Computed values

G0W0 with spin-orbit coupling gives BaHgO2 (R-3m) a calculated band gap of 4.61 eV.